First-principles data

[hybrid DFT (HSE06)] 3C-SiC, pair made of an O substitutional on C and antisite C on the Si sublattice (O(C)–C(Si)) (remark: at or just beyond a band edge in HSE06): transition level ε(+/0) measured from the VBM = 2.22 eV, transition level ε(+/0) measured down from the CBM = 0.01 eV